rhombohedral SrAu₄Sb₂ (strontium gold antimonide) in #166; BEEF-vdW (remark: doubtful: it includes the strain energy of another functional's geometry); formation energy per atom: -0.31 eV per atom
tetragonal IrNi₂Si₆ (iridium nickel silicide) in #139; r²SCAN; formation energy per atom: -0.43 eV per atom